DFT results

- Hf0.5Zr0.5O2 in the tetragonal P42/nmc phase with 6.25% zinc and 6.25% tungsten substitution on the cation sublattice, stress-free, one quasi-random Hf14Zr14Zn2W2O64 cell: r²SCAN+rVV10 (remark: the tetragonal cell is distorted, and is tetragonal only on average; the cell is held, and may deform if free) ω_eff of the polar phonons 176 cm-1